First-principles data

DFT (r2SCAN) run on orthorhombic FrSr(BH4)3 in P21212 finished: conduction-band effective mass = 0.76 m_e
DFT (r2SCAN) run on trigonal MgTaTeO6 in P-31c finished: local magnetic moment on Ta = 0.07 μ_B, local magnetic moment on Te = 0.13 μ_B, local magnetic moment on O = 0.09 μ_B